intermetallic NiCu8 [I4/mmm, no. 139] by AM05 => D(E) averaged from about 0.2 eV below to about 0.2 eV above EF 0.317 states/eV per atom
BaPdSbO6 [P312], (11-20) surface, 7.9 Å film by HSE06 => WF 7.1 eV
intermetallic CaTi2Ir2 (100) surface [I4/mmm, no. 139], 8.4 Å thick by TASK => WF 2.9 eV
intermetallic Sr2MgIn2 (100) surface [P4/mbm, no. 127], 11.9 Å thick by PBEsol => WF 2.7 eV